DFT results

bare Ru(0001), surface Ru atom (bonded to 9 Ru, and to F of the adsorbate; level with the adsorbate-free surface's top heavy atom; one of 11 alike) beside the adsorbed product of the step WF4* → WF3* + F* (earlier: WF6 dissociates at its bond to F, then the fragment gives F to the face), coverage 0.99 per nm² by r2SCAN on r2SCAN+rVV10 geometries (remark: the product may have lower forms) -> ground-state QTAIM charge of Ru 0.16 e, QTAIM charge of Ru in the presence of the core hole, including the hole's charge -0.13 e, max–min spread in initial-state Ru 3d5/2 chemical shifts among like atoms 0.15 eV